{"formula": "a-InGaZnO₄ cooled at a rate of 3 × 10¹² K/s", "case": "Ga atom (bonded to 5 O; 3.75 Å from the defect) at interstitial H (charge -1; as a hydroxyl; nearest metals Ga at 2.2 Å, In at 2.5 Å, Zn at 2.6 Å, Ga at 2.7 Å and Ga at 2.8 Å)", "xc": "HSE06 on r2SCAN geometries", "remark": "such values missed their lab check; a learned potential made the glass; it may ionize in a larger cell; metals trap two of the electrons, and in HSE06 such forms are almost never as stable as charge +1; includes a lasting rearrangement of the glass", "gallium-71 quadrupolar coupling C_Q [MHz]": -16.0}